Calculated properties

the gas-phase reaction Si(NMe2)3(OMe) → Si(NMe2)2(OMe) + NMe2; ωB97M(2)//PBE0-D3(BJ) (remark: not checked against measurements); bond dissociation enthalpy at 298 K: 425.7 kJ mol⁻¹
isolated neutral Li–Na atom pair, lowest electronic state found, unrestricted calculation; scalar-relativistic ωB97M-V (remark: unlike r2SCAN's); 2M_S at R = 0.07 Å: 0.00; 2M_S at R = 0.2 Å: 0.00; 2M_S at R = 0.25 Å: 0.00; 2M_S at R = 0.3 Å: 0.00; 2M_S at R = 0.35 Å: 0.00; 2M_S at R = 0.4 Å: 0.00
amorphous SiO2 surface with an OH density of 4.1 nm⁻², reaction O-H* + MoO2Cl2 → O-MoO2Cl* + HCl at a full inhibitor layer of (3-aminopropyl)triethoxysilane (bound by APTES + H* → SiC7H18NO2* + C2H6O; 1.4 per nm²), at a gas pressure of 10 Pa, in a 1.45 nm² simulation cell; transition-state theory on rev-vdW-DF2//r2SCAN+rVV10 (remark: not checked against measurements; an unconfirmed saddle; one patch of a glass that a learned potential made; the separated products may be too high; the slab has a lower form; with estimated vibrations); log10 of the site-normalized net reaction rate in s⁻¹ at 250 °C, with competing channels neglected: -4.6; log10 of the site-normalized net reaction rate in s⁻¹ at 400 °C, with competing channels neglected: -3.8; log10 of the site-normalized net reaction rate in s⁻¹ at 550 °C, with competing channels neglected: -3.3
Si(111) capped by a monolayer of H, one on each topmost Si, etch step (*Si)SiBr3 → *SiBr + SiBr2(g) (SiBr2 leaving), simulation cell with a 1.15 nm² cross-section parallel to the surface; transition-state theory on RPBE//r2SCAN+rVV10 (remark: r2SCAN+rVV10 missed its lab check on barriers); log10[k(25 °C)/s⁻¹] for crossing the barrier: -11.9; log10[k(250 °C)/s⁻¹] for crossing the barrier: -1.2; log10[k(600 °C)/s⁻¹] for crossing the barrier: 4.5
bare Pt(111) slab, HfCl4 adsorbed on a full inhibitor layer of 3-hexyne (bound by hexyne → C6H9* + ½ H2; 3.0 per nm²), less one molecule per cell,, cell footprint 1.67 nm²; transition-state theory on rev-vdW-DF2//r2SCAN+rVV10 (remark: not checked against measurements; with estimated vibrations); molecular desorption activation energy from the local Arrhenius slope at 250 °C: 1.03 eV; 150 °C rate constant for desorption as the intact molecule, as log10(k/s⁻¹): 4.9; 250 °C rate constant for desorption as the intact molecule, as log10(k/s⁻¹): 7.3; 350 °C rate constant for desorption as the intact molecule, as log10(k/s⁻¹): 8.9
the reaction BH* → B* + H* on Ir(211); harmonic transition-state theory on rev-vdW-DF2 (remark: this method missed its lab check on barriers; the saddle is mainly another motion than the bond's breaking); log10(kf/s⁻¹) at 200 °C: 10.9; log10(kf/s⁻¹) at 300 °C: 11.3; log10(kf/s⁻¹) at 400 °C: 11.6; log₁₀(k_−1/s⁻¹), reverse step, per site with θ = 1 for each reacting adsorbate, T = 300 °C: 7.2
thermal ALD of ruthenium on Ru(0001) with RuOF4 as the precursor, followed by CH3CH2I and then H2, doses: 10 Pa for 2 s then 100 Pa for 10 s then 100 Pa for 10 s, with 5 s purges; a mean-field microkinetic model on r2SCAN+rVV10//rev-vdW-DF2 (worse than guessing on published processes) (remark: this model missed its lab check; no growth of Ru; that may be false, as this functional puts deposition too far uphill; not yet steady; a gap in growth may be false, as a full layer can jam in the model); net Ru growth per cycle at 300 °C: 0.035 atoms/nm²
glassy InGaZnO4, O atom (bonded to 2 Ga and 1 Zn; 2.82 Å from the defect) at interstitial H (charge -1; as a hydroxyl; nearest metals In at 2.4 Å, Zn at 2.5 Å, Ga at 2.6 Å, Zn at 2.9 Å and In at 3.0 Å); r2SCAN (remark: such values missed their lab check; a learned potential made the glass; the structure isn't a minimum in HSE06; it may ionize in a larger cell; metals trap two of the electrons, and in HSE06 such forms are almost never as stable as charge +1); C_Q(¹⁷O): 5.90 MHz; electric field gradient asymmetry parameter: 0.46
suspended 4-cation-layer-thick TiO2 membrane cut parallel to the (001) plane of anatase (I41/amd), nothing adsorbed on either face; r2SCAN+rVV10 (remark: not checked against measurements); average surface M–O_2c bond length: 1.97 Å; mean QTAIM charge of surface O with 2 nearest-neighbour cations: -1.09 e; average surface M–O_3c bond length: 1.94 Å; mean QTAIM charge of surface O with 3 nearest-neighbour cations: -1.19 e
H2 on Br-precovered Mo(110) (6.2 Br/nm²), 1.12 nm² of surface per periodic cell; rev-vdW-DF2; shortest H–Mo bond length between adsorbate and surface: 1.92 Å; d(H–H) in the adsorbate: 0.85 Å
amorphous Al2O3 surface with an OH density of 7.2 nm⁻², reaction O-[C4H12NSi]* + Mo(NMe2)4 → O-Mo(NMe2)3* + [C4H12NSi]NMe2 (Mo(NMe2)4 = tetrakis(dimethylamido)molybdenum) at a full inhibitor layer of bis(dimethylamino)dimethylsilane (bound by SiMe2(NMe2)2 + H* → SiC4H12N* + C2H7N; 1.8 per nm²), at a gas pressure of 10 Pa, in a 1.11 nm² simulation cell; transition-state theory on r2SCAN+rVV10 (remark: not checked against measurements; an unconfirmed saddle; its electronic state is in doubt; one patch of a glass that a learned potential made; the slab has a lower form; with estimated vibrations); log10 of the site-normalized net reaction rate in s⁻¹ at 150 °C, with competing channels neglected: -29.5; log10 of the site-normalized net reaction rate in s⁻¹ at 250 °C, with competing channels neglected: -24.9; log10 of the site-normalized net reaction rate in s⁻¹ at 350 °C, with competing channels neglected: -21.7
monoclinic HfO2 [P21/c], vacancy of Hf, charge -3, spin 1/2, about C1 symmetry, nucleus: Hf with 7 O at 1.95 to 2.28 Å, 4.65 Å from the atom with the most spin; r2SCAN on HSE06 geometries (remark: this charge is never the stable one); N↑ − N↓ in the atom's Voronoi cell: 0.001 electrons
a-Si3N4 slab terminated by NH2 (4.3 nm⁻²) and NH (4.3 nm⁻²), reaction N-H* + HfCp(NMe2)3 → N-Hf(C5H5)(NMe2)2* + HNMe2 (HfCp(NMe2)3 = (cyclopentadienyl)tris(dimethylamido)hafnium) at a full inhibitor layer of butylamine (bound by BuNH2 → C4H11N*; 1.7 per nm²), at a gas pressure of 10 Pa, in a 1.16 nm² simulation cell; transition-state theory on rev-vdW-DF2//r2SCAN+rVV10 (remark: not checked against measurements; a spectator ligand has slipped on or left its metal; an unconfirmed saddle; its edge-sharing tetrahedra may be unusually reactive; one patch of a glass that a learned potential made; the separated products may be too high; the slab has a lower form; with estimated vibrations); log10 of the site-normalized net reaction rate in s⁻¹ at 150 °C, with competing channels neglected: -8.2; log10 of the site-normalized net reaction rate in s⁻¹ at 250 °C, with competing channels neglected: -7.6; log10 of the site-normalized net reaction rate in s⁻¹ at 350 °C, with competing channels neglected: -7.1
acetic acid adsorbed on Ge(100)-(2×1), with one H on each dimer atom, molecularly adsorbed at 0.78 per nm²; r2SCAN+rVV10; net QTAIM charge of the adsorbate: -0.03 e; vacuum-level change caused by the adsorbate: -0.37 eV
initially bare Cu(110), after adsorbing 5.6 Br per nm², removal of one surface atom as CuBr2(g), 0.72 nm² cell; RPBE//r2SCAN+rVV10 (remark: not checked against measurements; an upper bound); lowest removal energy found among the sites, with any ligands supplied by the surface: 3.03 eV
amorphous Ga-Zn oxide (Ga:Zn = 1:2), Zn atom (bonded to 4 O at 1.91 to 2.18 Å), defect-free, quenched sample 1; r2SCAN with semicore states (remark: such values missed their lab check; a learned potential made the glass); nuclear quadrupole coupling constant C_Q of ⁶⁷Zn: 25.8 MHz